Computed values

Within DFT-PBEsol, a sheet of CdMnCl4 (+2% uniaxial strain in its plane, at right angles to a shortest lattice vector) is found to have a max. atomic spin moment ms of 4.327 Bohr magnetons, a strain energy of 1.078 meV atom⁻¹ and a uniaxial membrane stress (negative in compression) of 0.575 N/m. Within PBE+U, orthorhombic La2YMn2O7 (#63) is found to have a max. atomic spin moment ms of 4.250 Bohr magnetons. Within SCAN, FeCoF4 (Cmmm) (-2.4% uniaxial strain along [010]) is found to have a max. atomic spin moment ms of 3.694 Bohr magnetons. Within PBE+U, monoclinic K4MgCo3F12 (#5) is found to have a max. atomic spin moment ms of 2.800 Bohr magnetons. Within DFT-PBE, tetragonal Ni5In4Sn3 (#107) is found to have a max. atomic spin moment ms of 0.000 Bohr magnetons. Within DFT (LDA), Y2CoMnO6 (P-6m2) is found to have a max. atomic spin moment ms of 3.524 Bohr magnetons. Fe2AlF9 (P-3m1) was studied in DFT (r2SCAN), where its max. atomic spin moment ms equals 4.280 Bohr magnetons. rhombohedral Cs2Ni3PbF12 (#166) was studied in PBE+U, where its max. atomic spin moment ms equals 1.840 Bohr magnetons.